DFT results

crystal & space group & method & calculated electronic band gap [eV] \\
\hline
monoclinic ordered AgAlSe1.5S0.5 & No. 5 & DFT-HSE06 & 2.5 \\
orthorhombic Sc2RhCuAl4 & No. 38 & DFT-r2SCAN & 0.0 \\
tetragonal Y3Fe4GaO12 & No. 122 & DFT-HSE06 & 3.7 \\
triclinic SrSb2F12 & No. 2 & DFT-HSE06 & 7.2 \\
orthorhombic La2IrS5 & No. 55 & DFT-r2SCAN & 0.0 \\
cubic K3IrH6 & No. 225 & DFT-HSE06 & 4.6 \\
orthorhombic ZnMnO(AsO4) & No. 62 & r2SCAN+U & 1.1 \\
triclinic Tl2FeSbO6 & No. 1 & DFT-HSE06 & 0.0 \\
tetragonal Fe6Ge2N & No. 123 & DFT-r2SCAN & 0.0 \\
monoclinic Ba2YMoO6 & No. 14 & DFT-HSE06 & 1.1 \\
Zr12IrIn3 & P4/mmm & DFT-r2SCAN & 0.0 \\
trigonal BaGa2Ge2 & No. 164 & DFT-r2SCAN & 0.0 \\
K4Ac3NpS8 & R-3m & DFT-HSE06 & 2.3 \\
tetragonal BaGa4Al3 & No. 123 & DFT-r2SCAN & 0.0 \\
rhombohedral MgTlP & No. 166 & DFT-HSE06 & 0.0 \\
orthorhombic K2CuNbSe4 & No. 70 & DFT-HSE06 & 2.5 \\